a metal–ferroelectric–metal stack (P4mm KNbO$_3$ (001) film, VN (001) electrodes, short-circuited) (17 cation planes thick, ending in KO, rock-salt VN strained to fit the film, started as one domain, polarity named as it started, planes counted from the interface that the polarization points away from) was studied in r2SCAN+rVV10 (remark: not checked against measurements; the film split into two opposed domains, so its polarization and field are only means), where its out-of-plane polar cation-anion offset in cation plane 7 equals 0.07 Å, its out-of-plane polar cation-anion offset in cation plane 8 equals 0.07 Å, its out-of-plane polar cation-anion offset in cation plane 9 equals 0.02 Å, its out-of-plane polar cation-anion offset in cation plane 10 equals -0.02 Å, its out-of-plane polar cation-anion offset in cation plane 11 equals -0.04 Å and its out-of-plane polar cation-anion offset in cation plane 12 equals -0.11 Å.